DFT results

1. Ni$_8$As$_2$P (C2/m): r²SCAN a 12.77 Å, lattice constant b 3.754 Å, c 5.718 Å, mass density 8.638 g cm⁻³, average nearest-neighbour interatomic distance 2.278 Å, conventional unit cell angle β 114.2 degrees